DFT results

Bi6ZnP2O14F2 (C2/c) by r²SCAN => per-atom electron population of the occupied P(3p) states 1.1, mean energy of the filled phosphorus 3p states measured from the valence band edge -5.55 eV, per-atom electron population of the occupied O(2p) states 5.0, mean energy of the filled oxygen 2p states measured from the valence band edge -2.67 eV, per-atom electron population of the occupied F(2p) states 5.6, mean energy of the filled fluorine 2p states measured from the valence band edge -6.00 eV
La2ZnSn (P4/mmm) by r²SCAN => volume per atom 28.9 Å3/atom
Mo3AuN (Pm-3m) by r²SCAN => electronic density of states N(E_F) with SO coupling 0.82 per eV per atom
CrCoNiGa (F-43m) by r²SCAN => formation enthalpy -0.17 eV/atom